Computed values

ZB indium arsenide, substitutional Mo on the In site, +1 charge state with 2 unpaired e⁻; PBEsol (remark: the host's gap nearly or wholly closes in this functional); stretching force constant between Mo and As (the 4 nearest As): 7.9 eV/Å²